According to ωB97M-V//r2SCAN+rVV10, F2 at the CH3-terminated Si(111) surface, one CH3 per topmost Si (coverage 0.87 per nm², reacted: split into CH3F (with CH3 from the surface, unbound) and F (on Si), 1 F-F bond opened) (remark: not checked against measurements) has a reactive adsorption energy from the gas (negative if exothermic) of -6.06 eV.
At the ωB97M-V//r2SCAN+rVV10 level, WCl5/fluorinated β-Ga2O3(010) (F_t 2.9 nm⁻², F_br 8.7 nm⁻²) (coverage 0.73 per nm², reacted: split into WCl4 (on F and Ga) and Cl (on Ga), 1 W-Cl bond opened) (remark: not checked against measurements; the surface is metastable, as it has a lower form; other products may be lower) shows a reactive adsorption energy from the gas (negative if exothermic) of -2.63 eV.
According to r2SCAN+rVV10, hexafluoroacetylacetone (enol) adsorbed on aminated monoclinic HfO2(001), with 3.8 bridging NH2 and 3.8 bridging OH per nm² (coverage 0.95 per nm², reacted: split into C5HO2F6 (on Hf) and H (on O), 1 O-H bond opened) (remark: not checked against measurements; the surface is metastable, as it has a lower form; other products may be lower) has a reactive adsorption energy from the gas (negative if exothermic) of -1.52 eV.
At the ωB97M-V//r2SCAN+rVV10 level, SiHMe3 adsorbed on hydroxylated wurtzite ZnO(0001), with 5.6 bridging OH per nm² (coverage 0.92 per nm², reacted: split into SiC3H9 (on O) and H (on Zn), 1 Si-H bond opened) (remark: not checked against measurements; the slab has an unscreened polarization field; other products may be lower) shows a reactive adsorption energy from the gas (negative if exothermic) of -1.51 eV.
At the RPBE-D3//r2SCAN+rVV10 level, hexafluoroacetylacetone (enol) adsorbed on GaN(0001), with NH2 on three in four of the top Ga atoms and NH3 on the rest (coverage 0.95 per nm², reacted: split into C5HO2F6 (unbound) and H (on N), 1 O-H bond opened) (remark: not checked against measurements; the slab has an unscreened polarization field; other products may be lower) shows a reactive adsorption energy from the gas (negative if exothermic) of -1.25 eV.
According to RPBE-D3//r2SCAN+rVV10, SiMe3Cl adsorbed on bare β-Si3N4(10-10) (coverage 0.76 per nm², reacted: split into SiC3H9 (on N) and Cl (on Si), 1 Si-Cl bond opened) (remark: not checked against measurements; other products may be lower) has a reactive adsorption energy from the gas (negative if exothermic) of -3.57 eV.
According to HSE06-D3//r2SCAN+rVV10, AlEt3 adsorbed on fluorinated rutile TiO2(110), with 5.2 terminal F and 5.2 bridging F per nm² (coverage 0.87 per nm², reacted: split into AlC2H5 (on F and O) and C4H10 (unbound), 2 Al-C bonds opened and 1 C-C bond formed) (remark: not checked against measurements; depends on the slab's thickness; counts from the monomer, though the vapour can be largely dimers; the surface is metastable, as it has a lower form; other products may be lower) has a reactive adsorption energy from the gas (negative if exothermic) of -4.93 eV.